Calculated properties

[transition-state theory on r2SCAN+rVV10 (no better than guessing on published processes)] bare W(110) surface relative to amorphous SiO2 with 4.1 OH nm⁻², initial uptake of (cyclopentadienyl)tris(dimethylamido)hafnium after the inhibitor trichloro(propyl)silane (100 Pa; a layer with a one-molecule gap in each cell wherever it stays), at 10 Pa precursor (remark: this method missed its lab check on sticking probabilities; first steps on ideal surfaces, not a film's selectivity; one patch of a glass that a learned potential made; the slab has a lower form; this approach missed its lab check on selectivity; uptake on W(110) is rough): log10 of the uptake rate on W(110) over that on SiO2 (150 °C) = 0.0, log10 of the uptake rate on W(110) over that on SiO2 (250 °C) = 0.0